Calculated properties

fcc silver (111) on a tetragonal Sr4As2O (101) substrate, lattice match 3 by r2SCAN+rVV10 -> closest atomic contact across the interface 2.68 Å, interface dipole potential 2.50 eV
cubic ScPt (110) on a titanium dioxide (110) [P4_2/mnm] substrate by r2SCAN+rVV10 -> closest atomic contact across the interface 2.12 Å, interface dipole potential -1.38 eV
tetragonal V3B2 (100) on a monoclinic Ba2ZnO3 (001) substrate by r2SCAN+rVV10 -> closest atomic contact across the interface 1.92 Å, interface dipole potential 2.45 eV
trigonal zirconium ditelluride (0001) on an anti-bixbyite magnesium phosphide (110) substrate by r2SCAN+rVV10 -> closest atomic contact across the interface 2.77 Å, interface dipole potential 0.358 eV
orthorhombic AuSn4 (110) on a P-AuBr (001) substrate, lattice match 2 by r2SCAN+rVV10 -> closest atomic contact across the interface 3.40 Å, interface dipole potential -0.0432 eV
hexagonal cobalt (0001) on a hexagonal zinc oxide (0001)A substrate by r2SCAN+rVV10 -> closest atomic contact across the interface 1.91 Å, interface dipole potential -0.341 eV
CrB-type nickel monoboride (110) on an orthorhombic AlInN2 (100) [wurtzite (11-20)] substrate by r2SCAN+rVV10 -> closest atomic contact across the interface 1.47 Å, interface dipole potential 0.393 eV
titanium disilicide (001) [Cmcm] on a tetragonal cadmium germanium arsenide (110) substrate by r2SCAN+rVV10 -> closest atomic contact across the interface 2.30 Å, interface dipole potential 0.117 eV
β′-NbRu (101) on a cubic ErAuSn (100) substrate by r2SCAN+rVV10 -> closest atomic contact across the interface 2.58 Å, interface dipole potential 0.459 eV
Fm-3m Pt(100) on P63/mmc CuAlO2(10-10) by r2SCAN+rVV10 -> closest atomic contact across the interface 2.27 Å, interface dipole potential 1.21 eV
Pm-3m TiRe(100) on P63cm YInO3(10-10) by r2SCAN+rVV10 -> closest atomic contact across the interface 2.06 Å, interface dipole potential 1.78 eV
fcc silver (100) on a cubic rubidium calcium fluoride (100) substrate by r2SCAN+rVV10 -> closest atomic contact across the interface 2.79 Å, interface dipole potential 1.22 eV